First-principles data

formula, symmetry, system, method, remark, result, experiment
orthorhombic LaCo₂SiN, "Cmcm, No. 63", -, PBEsol, -, density of states within about 0.2 eV of the Fermi level 0.989 states/eV per atom, -
tetragonal Au₃Pt₄Si, "P4/mmm, No. 123", at p = 9 GPa, PBEsol, -, density of states within about 0.2 eV of the Fermi level 0.497 states/eV per atom, -
SrVMnP2, I-4m2, -, HSE06, doubtful, density of states within about 0.2 eV of the Fermi level 0.148 states/eV per atom; spin polarisation near the Fermi level -99.64 %; largest spin moment on one atom 3.757 μB, -
tetragonal BeAu₂SiTe₄, "I4̄2m, No. 121", -, PBEsol, -, density of states within about 0.2 eV of the Fermi level 0.116 states/eV per atom, -
In6Al2O, Fm-3m, on the lattice of Y6Al2O, TM, -, density of states within about 0.2 eV of the Fermi level 0.474 states/eV per atom, -
tetragonal CrCuAl, "I4mm, No. 107", -, LAK, not the ground state; doubtful, density of states within about 0.2 eV of the Fermi level 0.536 states/eV per atom; mean Fermi velocity 3.082 10⁵ m/s, -
tetragonal NiFe, "P4₂/mmc, No. 131", initial space group P42/mmc, PBEsol, -, density of states within about 0.2 eV of the Fermi level 0.746 states/eV per atom; spin polarisation near the Fermi level -43.26 %; largest spin moment on one atom 2.638 μB, "Fe0.5Ni0.5 (alloy, Fm-3m): ordered moment = 2.54 μB (single crystal, for Fe, 300 K, disordered, neutron scattering)"
rock-salt scandium monoselenide, -, (111) plane strained biaxially by -3%, PBEsol, -, "density of states within about 0.2 eV of the Fermi level 0.556 states/eV per atom; mean Fermi velocity 6.671 10⁵ m/s; energy relative to the unstrained cell 11.88 meV/atom; mean in-plane stress, positive in tension -3.171 GPa", -
monoclinic As₂Te₅, "C2/m, No. 12", -, vdW-DF2, -, density of states within about 0.2 eV of the Fermi level 0.101 states/eV per atom, -
hexagonal UCuGe, "P6̄m2, No. 187", -, optPBE-vdW, -, density of states within about 0.2 eV of the Fermi level 2.284 states/eV per atom; mean Fermi velocity 0.770 10⁵ m/s; spin polarisation near the Fermi level 81.65 %; largest spin moment on one atom 2.394 μB, -
NbW2Te6, Cm, -, r2SCAN+rVV10, -, density of states within about 0.2 eV of the Fermi level 0.453 states/eV per atom, -
rhombohedral titanium sesquisulfide (Ti₂S₃), "R3̄, No. 148", -, BEEF-vdW, -, density of states within about 0.2 eV of the Fermi level 0.654 states/eV per atom, -
NbMn2Fe, P4/mmm, -, rVV10, -, density of states within about 0.2 eV of the Fermi level 1.187 states/eV per atom; mean Fermi velocity 2.420 10⁵ m/s; spin polarisation near the Fermi level 44.61 %; shear modulus (Hill average) 75.11 GPa; Young's modulus (Hill average) 200.7 GPa; elastic constant C11 283.4 GPa, -
cubic tin monotelluride (SnTe), "Pm3̄m, No. 221", -, WC, -, density of states within about 0.2 eV of the Fermi level 0.700 states/eV per atom; mean Fermi velocity 8.104 10⁵ m/s, -
FeSi-type chromium monogermanide, -, at p = 3 GPa, HSE06, -, density of states within about 0.2 eV of the Fermi level 0.280 states/eV per atom; spin polarisation near the Fermi level -99.99 %; largest spin moment on one atom 2.196 μB, -
rhombohedral ZnIrCl₆, "R3̄, No. 148", -, vdW-DF-C09, -, density of states within about 0.2 eV of the Fermi level 0.658 states/eV per atom, -
orthorhombic Rh₂Cu₃Pt₃, "C222, No. 21", -, HISS, -, density of states within about 0.2 eV of the Fermi level 0.600 states/eV per atom, -
tetragonal Pd₅AuP, "P4/mmm, No. 123", -, WC, -, density of states within about 0.2 eV of the Fermi level 0.478 states/eV per atom, -
orthorhombic La₄Ir₃Zn, "Pmm2, No. 25", -, r2SCAN, -, density of states within about 0.2 eV of the Fermi level 0.640 states/eV per atom, -
cubic MgTaRuCu, "F4̄3m, No. 216", -, r2SCAN, -, density of states within about 0.2 eV of the Fermi level 0.582 states/eV per atom; mean Fermi velocity 4.405 10⁵ m/s; shear modulus (Hill average) 55.29 GPa; Young's modulus (Hill average) 149.9 GPa; elastic constant C11 212.2 GPa; elastic constant C12 154.0 GPa, -
hexagonal WSn₂Se₆, "P6̄m2, No. 187", -, LDA, -, density of states within about 0.2 eV of the Fermi level 0.300 states/eV per atom, -
D1a WNi₄, -, lattice fixed to that of MnNi₄, BEEF-vdW, -, density of states within about 0.2 eV of the Fermi level 0.896 states/eV per atom, -
NbTi2SSe5, P3m1, "+3% biaxial strain in the (0001) plane, other dimensions held", r2SCAN+rVV10, doubtful, density of states within about 0.2 eV of the Fermi level 0.457 states/eV per atom, -
tetragonal TiNb₄, "I4/m, No. 87", at p = 6 GPa, PBEsol, -, density of states within about 0.2 eV of the Fermi level 1.527 states/eV per atom, -